Computed values

We ran HSE06 hybrid DFT on hydrogen interstitial close to the amorphous HfO2/amorphous InGaZn4O7 interface (1.1 Å into the amorphous InGaZn4O7 from interface 1, bonded to 1 O at charge +1, bonded to 1 Hf + 1 Zn at charge -1) (remark: one site in one model; one charge is only metastable; the glass itself may hold the carrier; this method missed its lab check) and found that its +1/-1 trap level above the valence band edge of amorphous InGaZn4O7 is 3.26 eV, its CTL (+1/-1) depth below the a-InGaZn4O7 CBM is -0.79 eV, its +1/-1 trap level above the valence band edge of amorphous HfO2 is 2.96 eV and its CTL (+1/-1) depth below the a-HfO2 CBM is 2.59 eV. When V_O with 2 added H near the a-Al2O3/a-InGaZn4O7 interface (1.9 Å into the amorphous Al2O3 from interface 1) is calculated with r2SCAN meta-GGA (remark: one site in one model; one charge is only metastable; the passivant doesn't stay bonded at the defect; its depth differs with its charge; the same calculation in HSE06 missed its lab check), the +4/+2 trap level above the valence band edge of amorphous InGaZn4O7 is 1.49 eV.